First-principles data

Compound	Space group	Functional	Remark	Density of states within about 0.2 eV of the Fermi energy [states/eV per atom]
cubic YP6	#221	r²SCAN	doubtful	0.702